DFT results

According to r2SCAN with a full core hole, an O atom (neighbours Ga at 1.85 Å (which has 4 O), In at 2.15 Å (6 O), In at 2.37 Å (4 O), In at 2.44 Å (4 O); 3.06 Å from the defect) at an O vacancy (charge 0; the missing O was bonded to 2 In and 1 Zn; nearest metals In at 1.7 Å, In at 2.0 Å, Zn at 2.6 Å, Ga at 3.4 Å and Ga at 3.7 Å) in amorphous InGaZnO$_{4}$ (1 eV broadening, energy scale calibrated to ZnO's measured peak) (remark: not checked against measurements; a learned potential made the glass) has an O K-edge σ$_{abs}$ at peak 1 of 4 of 0.88 Mb, an O K-edge XAS peak cross-section (peak 2 of 4) of 0.93 Mb, an O K-edge absorption cross section at the 3rd of 4 peaks of 0.66 Mb and a cross section at the 4th of 4 maxima in the O K-edge XANES of 0.36 Mb.